Simulation summary

| Crystal | System | Method | Remark | Result |
|---|---|---|---|---|
| GaSb (gallium(III) antimonide) | interstitial Ar (Ar(i)) | DFT-HSE06 | a lower state may be missing; this method missed its lab check | single stable charge state of the dopant 0.00 e |
| zircon-type hafnium(IV) silicate | vacancy-F pair (v(Si)–F(O)), charge -3, atom: F with 2 Hf at 2.02 to 2.21 Å and 2 O at 2.38 to 2.58 Å, part of the defect | PBEsol ΔSCF on r²SCAN geometries | such values missed their lab check, which had only other elements | F 1s binding energy minus that of fluorine substituting for oxygen in charge state +1 -4.25 eV |
| beta-gallium sesquioxide | Ba dopant on a Ga site (Ba(Ga)), Ga tetrahedral site, q = -1, defect density 1e20 cm⁻³, without phonon–carrier scattering | PBEsol (partly with r²SCAN force constants) + T-matrix and Boltzmann transport | the same calculation in r2SCAN missed its lab check on dopants that give free carriers; the defect's scattering is probably a little low; the longest shear waves are probably too slow | ⟨τph-def⁻¹⟩ at 1 THz 5.4 ns⁻¹ |
| indium zinc oxide (amorphous, 1 In per 2 Zn) | O atom (bonded to 2 In and 3 Zn; 2.90 Å from the defect) at an O vacancy (charge 0; the missing O was bonded to 1 In and 3 Zn; nearest metals Zn at 1.5 Å, Zn at 1.7 Å, Zn at 1.8 Å, In at 2.8 Å and In at 2.9 Å) | HSE06 on r²SCAN geometries | such values missed their lab check; a learned potential made the glass | ¹⁷O QCC (C_Q) 1.80 MHz |
| a-InGaZnO (In:Ga:Zn = 1:2:1) | In atom (bonded to 4 O; to 6 O without the defect; 3.44 Å from the defect) at an O vacancy (charge +2; the missing O was bonded to 1 In and 2 Ga; nearest metals Ga at 2.1 Å, Ga at 2.3 Å, In at 3.2 Å, In at 3.4 Å and Ga at 3.5 Å) | DFT-r2SCAN | such values missed their lab check, which had only other elements; a learned potential made the glass; the structure isn't a minimum in HSE06; includes a lasting rearrangement of the glass | ¹¹⁵In nuclear quadrupole coupling constant (C_Q) -235 MHz; η (EFG) 0.11 |
| indium zinc oxide (amorphous, 1 In per 5 Zn) | O atom (neighbours Zn at 1.88 Å (which has 4 O), Zn at 2.00 Å (4 O), In at 2.03 Å (5 O); 2.5 Å from the defect) at interstitial H (charge -1; as H on metal; nearest metals Zn at 1.7 Å, Zn at 1.7 Å, Zn at 2.1 Å, Zn at 2.6 Å and In at 3.1 Å) | DFT-r2SCAN | such values missed their lab check; a learned potential made the glass; usually not the lowest form at this charge | ¹⁷O QCC (C_Q) 4.40 MHz; η (EFG) 0.82 |
| hydroxylated (101) face of α-cristobalite (SiO2) bearing 4.9 Q³ silanols per nm² | etch step (*O)SiF3 + HCl(g) + NH3(g) → *OH + NH3(g) + SiClF3(g) (HCl breaking the last Si-O back bond, with NH3 as the proton's relay; once the site has reacted with 2 HF), A_cell = 1.63 nm² | HSE06-D3(BJ)//r²SCAN+rVV10 with a CCSD(T) cluster correction | r2SCAN+rVV10 missed its lab check on barriers; a better way to the gas may need less; a higher saddle may lie on the way; a proton is already shared or passed in the adsorbed state; the saddle covers only a later part of the step | overall energy barrier (largest increase from any state to a subsequent one, including desorption) 2.45 eV |
| Si (elemental silicon) | interstitial Co (Co(i)), charge 0, spin 1/2, about D3d symmetry, nucleus: Si with 4 Si at 2.35 to 2.36 Å, 7.05 Å from the atom with the most spin, mean of 12 alike | PBEsol on HSE06 geometries | not HSE06's ground state; another electronic state than HSE06's; not a gapped ground state in this method | atomic spin population (Voronoi partitioning) 0.001 electrons |
| atomic Cl adsorbed on Co/Si-terminated CoSi(100) precovered with 3.4 CO per nm² | slab cell with a surface area of 1.17 nm² | rev-vdW-DF2 | - | net adsorbate charge (Bader partitioning of the electron density) -0.65 e; Δφ on adsorption 0.08 eV; highest unscaled harmonic adsorbate frequency ω_max 259 cm-1 |
| HfSi(210) surface reaction SiHF2* → SiHF* + F* (Si-terminated slab, cell edges b < c < a) | - | rev-vdW-DF2 | - | F–Si distance in the transition state, breaking bond 2.39 Å; abs(ν_imag) at the TS, rigid slab 142 cm-1; net adsorbate charge at the transition state from Bader analysis -0.94 e; ZPE correction to the forward barrier -0.04 eV |
| reaction AlH(hfac)* → Al(hfac)* + H* on Ir(111) | hfac: hexafluoroacetylacetonate | r²SCAN+rVV10//rev-vdW-DF2 | the same calculation in rev-vdW-DF2 missed its lab check; a bond is so stretched that an adsorbate may be little more than its pieces; no saddle was found on the path | maximum energy along the proposed reaction path, relative to the adsorbed reactant 0.15 eV |
| decomposition of chemisorbed or physisorbed HfH(NH2) to surface-bound Hf(NH2) and H on Hf/N-terminated HfN(100) | - | harmonic transition-state theory on r²SCAN+rVV10//rev-vdW-DF2 | the same calculation in rev-vdW-DF2 missed its lab check on barriers | log10 k_fwd (s⁻¹) at 200 °C 0.3; log10 k_fwd (s⁻¹) at 300 °C 2.6; log10 k_fwd (s⁻¹) at 400 °C 4.2; common logarithm of the rate constant of the back reaction in s⁻¹ per site, at 300 °C and unit coverages 9.5 |